Calculated properties

The (11-20) face of hexagonal Mn2Co2SiGe (P-6m2) (film 6.0 angstroms in thickness) was studied in PBEsol, where its magnetic moment equals 1.09 μB/atom.

The (10-10) face of hexagonal Co3Ni3Cu (P6_3/m) (film 11.3 angstroms in thickness) was studied in r²SCAN+rVV10, where its magnetic moment equals 1.14 μB/atom.

Within LDA, tetragonal CoPt5 (P4/mmm) is found to have a magnetic moment of 0.43 μB/atom.

Within HSE06, the (100) surface of MnRh2Sb (I4/mmm) (8.2 Å film) is found to have a magnetic moment of 1.20 μB/atom.

The (11-20) surface of CoNiCu2 (R-3m) (3.7 Å film) was studied in optB88-vdW, where its magnetic moment equals 0.56 μB/atom.

orthorhombic Co2Ru4Ge2Si (Amm2) was studied in r2SCAN, where its magnetic moment equals 0.64 μB/atom.

The (010) face of orthorhombic MnFeGe (Pmmn) (film 7.5 angstroms in thickness) was studied in mBEEF, where its magnetic moment equals 2.11 μB/atom.

tetragonal LaYMo2O8 (I-4m2) was studied in HSE06, where its magnetic moment equals 0.17 μB/atom.

Within rev-vdW-DF2, monoclinic V2Mo2S4TeSe3 (Pm) is found to have a magnetic moment of 0.13 μB/atom.

Within PBEsol, the (11-20) face of rhombohedral Fe4PtNi3 (R3m) (film 6.4 angstroms in thickness) (remark: doubtful: the cells may differ in a second way, such as a distortion that only some of them made, so their differences needn't come from the stated change) is found to have a magnetic moment of 1.68 μB/atom.

Within r2SCAN, a film, in (100) orientation, of Ta8Pd (thickness of about 10 Å, with substitution of the outermost Ta by Ti) (remark: doubtful) is found to have a magnetic moment of 0.14 μB/atom.

Within r2SCAN, monoclinic DyTaO4 (P2/c) (remark: not the ground state) is found to have a magnetic moment of 0.83 μB/atom.

monoclinic FeBi2SnO6 (P2_1/c) was studied in r²SCAN+rVV10, where its magnetic moment equals 0.40 μB/atom.

Within HISS, the (100) face of monoclinic Fe8Co2Si (C2/m) (film 20.6 angstroms in thickness) is found to have a magnetic moment of 2.42 μB/atom.

The (110) face of monoclinic Fe5Sn (C2/m) (film 14.2 angstroms in thickness) was studied in PBEsol, where its magnetic moment equals 1.97 μB/atom.

Within PBEsol, the (110) face of orthorhombic Mn3Pt2Ni5 (Pmmm) (film 6.3 angstroms in thickness) is found to have a magnetic moment of 1.41 μB/atom.

Within PBEsol, orthorhombic V4Ru8GaSi3 (Pmmm) is found to have a magnetic moment of 0.05 μB/atom.

The (11-20) face of trigonal Ru2Co3Ni (P3m1) (film 5.2 angstroms in thickness) was studied in PBEsol, where its magnetic moment equals 0.94 μB/atom.

Within HSE06, the (0001) face of trigonal Fe7Co2 (P-3m1) (film 7.3 angstroms in thickness) (remark: doubtful: the cells may be in different spin or electronic states, so their differences needn't come from the stated change) is found to have a magnetic moment of 2.67 μB/atom.

Within r2SCAN, tetragonal Ce2CuO4 (I4/mmm) is found to have a magnetic moment of 0.20 μB/atom.

Within SCAN, triclinic Os2AlInO8 (P-1) is found to have a magnetic moment of 0.17 μB/atom.

Within PBEsol, the (110) face of tetragonal FeCo5Al4 (P4/mmm) (film 4.0 angstroms in thickness) is found to have a magnetic moment of 0.65 μB/atom.

orthorhombic FeCo5Ni12 (Cmmm) was studied in r2SCAN, where its magnetic moment equals 1.13 μB/atom.

The (010) face of monoclinic Co7Ga3 (C2/m) (film 4.0 angstroms in thickness) was studied in r2SCAN, where its magnetic moment equals 1.25 μB/atom.